Crystal, Space group, System, Method, Remark, Result
zinc-blende InN, -, "Cu_i^{0} defect, 32-atom supercell, In-rich conditions", MACE-MPA-0 (machine-learned potential), -, formation energy E_f 2.49 eV
cubic Sr2NiWO6, Fm-3m, -, PBEsol, doubtful, highest Γ-point phonon frequency of the simulation cell 843.4 1/cm